## InGaZnO4 in a low-density amorphous state at 5.24 g/cm³, interstitial H (charge 0; as H on metal; nearest metals Zn at 1.7 Å, Zn at 1.8 Å, In at 3.0 Å, Zn at 3.1 Å and Ga at 3.5 Å)
r2SCAN results
remark: not checked against measurements; a learned potential made the glass; the structure isn't a minimum in HSE06; this form is never the stable one in HSE06
square root of the second central moment of the full EPR spectrum due to In, Ga and H hyperfine interactions: 14.7 mT
standard deviation of the full EPR spectrum due to In, Ga and H hyperfine splittings excluding the largest-contributing nucleus: 6.9 mT
spin participation number divided by the number of atoms in the cell (N ≈ 170): 0.052

## bare Ru(0001) versus dried amorphous SiO2, with strained, exposed Si and 1.4 free OH per nm², initial uptake of tricarbonyl(trimethylenemethane)ruthenium after the inhibitor aniline (100 Pa; a layer with a one-molecule gap in each cell wherever it stays), precursor at 10 Pa
transition-state theory on optB88-vdW//r2SCAN+rVV10 (no better than guessing on published processes) results
remark: r2SCAN+rVV10 missed its lab check on sticking probabilities; first steps on ideal surfaces, not a film's selectivity; one patch of a glass that a learned potential made; the limits are for a further step that takes 1 s or no time; the slab has a lower form; this approach missed its lab check on selectivity; uptake on Ru(0001) may be too high
lower limit of log10 of the uptake rate on Ru(0001) over that on dried SiO2 (350 °C): 5.0
upper limit of log10 of the uptake rate on Ru(0001) over that on dried SiO2 (350 °C): 10.1

## oxygen vacancy in amorphous indium–gallium–zinc oxide (In:Ga:Zn atomic ratio 1:3:6), mean over 3 sampled sites, local environment of O: 2 Ga + 1 Zn
HSE06 results
remark: a learned potential made the glass; not checked against measurements
lowest single-hop migration barrier of the vacancy in charge state +2: 0.75 eV

## the reaction MoOCl4* → MoCl4* + O* on Si-terminated Mo3Si(110)
harmonic transition-state theory on RPBE//rev-vdW-DF2 results
log10 of the forward rate coefficient in s⁻¹ at 200 °C: 8.3
log10 of the forward rate coefficient in s⁻¹ at 300 °C: 9.2
log10 of the forward rate coefficient in s⁻¹ at 400 °C: 9.7
log10 of the reverse rate constant in s⁻¹ at 300 °C, per site at unit coverages: 8.3
log10 of the probability of reaction per surface impingement from the gas at 300 °C: 0.0

## hydrogen-terminated (100) surface of Si0.5Ge0.5 (2×1 reconstruction, one H per dimer atom), reaction Si-H* + SiMe3(NMe2) → Si-SiMe3* + HNMe2 (ligand exchange on a hydrogen-ended surface), slab model with a 1.22 nm² lateral cell
RPBE//r2SCAN+rVV10 results
remark: not checked against measurements; one random arrangement of the alloy
Ea (relative to the adsorbed state): 1.57 eV
energy of the transition state above the separated reactants: 1.92 eV
barrier for the back reaction of the adsorbed products: 1.37 eV
max(Ej − Ei) over all states i and later states j of the reaction path, including the desorbed state: 1.92 eV

## Cu2O(100) with 5.6 bridging OH per nm² (a model of copper's native oxide), (2,4-dimethylpentadienyl)(ethylcyclopentadienyl)ruthenium adsorbed, 1.43 nm² cell
transition-state theory on r2SCAN+rVV10 results
remark: not checked against measurements; crowded by its periodic images
Arrhenius activation energy for molecular desorption (250 °C): 1.08 eV
log10 A (s⁻¹), molecular desorption, 250 °C: 17.8
log10 k_des (k_des in s⁻¹) for desorption of the intact molecule at 150 °C: 5.0
log10 k_des (k_des in s⁻¹) for desorption of the intact molecule at 250 °C: 7.5
log10 k_des (k_des in s⁻¹) for desorption of the intact molecule at 350 °C: 9.1
log10 k_des (k_des in s⁻¹) for desorption of the intact molecule at 450 °C: 10.3

## gas-phase reaction SiCl3OCH3 → SiCl3OCH2 + H
CCSD(T)//PBE0-D3(BJ) results
remark: not checked against measurements
enthalpy of reaction at 298 K: 413.9 kJ mol⁻¹

## one phosphorus atom incorporated substitutionally on the silicon sublattice of tetragonal MoSi2 at 2.3 Å below the Mo/Si-terminated (110) surface
r2SCAN+rVV10 on rescaled rev-vdW-DF2 geometries results
remark: the same calculation in rev-vdW-DF2 missed its lab check on pure metals
E_subst for P replacing Si, with μ(P) = E(PH3, gas) − (3/2)E(H2, gas) and μ(Si) = E(solid Si) per atom: -0.08 eV
E_seg (vs. equivalent site 4.5 Å deep, negative when this site is preferred): -0.11 eV

## amorphous InGaO_x (In/Ga = 1/1), O atom (bonded to 1 In and 2 Ga; 3.71 Å from the defect) at an O vacancy holding one H (charge +1; as H on metal; the missing O was bonded to 1 In and 3 Ga; nearest metals Ga at 1.8 Å, In at 2.0 Å, Ga at 2.5 Å, Ga at 2.7 Å and Ga at 3.0 Å)
HSE06 on r2SCAN geometries results
remark: such values missed their lab check; a learned potential made the glass
¹⁷O quadrupolar coupling constant C_Q: 4.21 MHz

## interstitial O2 in amorphous In-Zn-O (In:Zn = 5:1), charge -1, as a superoxide ion, with O bonded to Zn at 2.44 Å, In at 2.60 Å, and O bonded to In at 2.27 Å, In at 2.38 Å
r2SCAN results
remark: a learned potential made the glass
r(O–O): 1.334 Å
maximum harmonic wavenumber ν̃_max of the defect atoms, host held fixed: 1088 1/cm
mean atoms-in-molecules (AIM) charge of that oxygen: -0.43 e

## gaseous CrF⁻, quintet, anion of: chromium monofluoride
PBE0-D3(BJ)//ωB97X-D3(BJ) results
electronic energy of the S = 3 state relative to the S = 2 state: 0.11 eV

## CuScSi [#62], r2SCAN-relaxed structure, b < a < c
HSE06 results
⟨vF⟩: 3.70 ×10⁵ m/s